H4NBr phase IV, (110)-oriented surface, 8.4-Å-thick slab / r²SCAN / surface energy per unit area 0.21 J m-2
NbTaN2 [Cmc21, no. 36], (110)-oriented surface, 8.2-Å-thick slab / r2SCAN+SOC (remark: doubtful: it includes the strain energy of another functional's geometry) / surface energy per unit area 3.11 J m-2
CuAg2Co [C2/m, no. 12], (010)-oriented surface, 6.7-Å-thick slab / PBEsol / surface energy per unit area 1.33 J m-2
PdNiGe2 [Pmm2], (110) surface, 7.3 Å film / PET-OMat-S (machine-learned potential) / surface energy per unit area 0.60 J m-2